InGaSe2, two-dimensional (2D) nanosheet, +0.8% uniaxial strain along a shortest lattice vector / HSE03 / computed bandgap energy 1.99 eV
monoclinic Hf2CN [Pm], +3.6% shear strain between [001] and [100] / r²SCAN / computed bandgap energy 0.00 eV
orthorhombic HfVNbN3 [Imm2], at 16 GPa / MS2 / computed bandgap energy 0.00 eV
GeSi5C6 [P3m1] / GW (G0W0@PBE) / computed bandgap energy 2.53 eV
rhombohedral In3Ga2P3As2 [R3m], at 3 GPa / B3LYP / computed bandgap energy 1.32 eV
Sc2PbS4 [Pnma] / PBE0 / computed bandgap energy 3.19 eV
rhombohedral Al2AsSb [R3m] / GGA-PBE / computed bandgap energy 0.51 eV
rhombohedral Cs2Zn3ZrF12 [R-3m], +3.6% biaxial strain in the (0001) plane, other dimensions held / HSE / computed bandgap energy 5.97 eV
rhombohedral Cd2SeTe [R3m], on the lattice of Hg2SeTe / r²SCAN0+SOC / computed bandgap energy 1.54 eV
cubic La2MgTl [Fm-3m] / SCAN / computed bandgap energy 0.00 eV
InAlSb2 [P-4m2], +1.6% uniaxial strain along [001] / PBE0 / computed bandgap energy 1.88 eV
monoclinic Ge5STe4 [Cm], +2.4% biaxial strain in the (001) plane / HSE06@PBE / computed bandgap energy 0.58 eV